| crystal | symmetry | case | theory | ΔEf [eV] |
|---|---|---|---|---|
| YPtBi | R3m | neutral O interstitial, under -1.5% of biaxial strain in the (111) plane, 24-atom cell, from the pure elements | PBEsol | -1.57 |